DFT results

Compound; Space group; System; Method; Remark; Seebeck coefficient at 600 K (doping 1e+18 per cm³) [μV/K]; Seebeck coefficient at 600 K (doping 1e+19 per cm³) [μV/K]; Seebeck coefficient at 600 K (doping 1e+20 per cm³) [μV/K]; Seebeck coefficient at 600 K (doping 1e+21 per cm³) [μV/K]
Cs2Pd3Se4; Fmmm; electron transport; HSE06 + spin-orbit coupling; -; -707; -509; -312; -122
Na3Al(HPO4)(PO4)(OH); C2/m; mobile holes (h⁺); HSE06 + spin-orbit coupling; The holes are so heavy that they may hop rather than move in bands, which the calculation assumes; 765; 567; 367; 162